DFT results

[r2SCAN] UNb₃ (Fm3̄m, No. 225): cell volume per atom = 19 Å³/atom
[r2SCAN+U] Ag₃Cu₃Mn₂O₁₀ (P1̄, No. 2): cell volume per atom = 13 Å³/atom